| Formula | Space group | Functional | Mean free path of electrons at 300 K in r2SCAN, with any correction for spin-orbit coupling [nm] | Phonon-limited resistivity at 300 K [μΩ cm] | Resistivity at 300 K of a square wire 8 nm wide in r2SCAN, with any correction for spin-orbit coupling [μΩ cm] | Drude lifetime of the electrons at 300 K in r2SCAN, with any correction for spin-orbit coupling [fs] | Ratio of the highest to the lowest resistivity by direction in r2SCAN, with any correction for spin-orbit coupling | Phonon-limited resistivity at 300 K along the best direction in r2SCAN, with any correction for spin-orbit coupling [μΩ cm] |
|---|---|---|---|---|---|---|---|---|
| Ti2NbBi | P4/mmm, tetragonal | the Boltzmann equation for a metal (on r2SCAN's electron-phonon coupling, with PBEsol's spin-orbit correction) | 4.2 | 35.23 | 35.1 | 9.8 | 1.68 | 25.75 |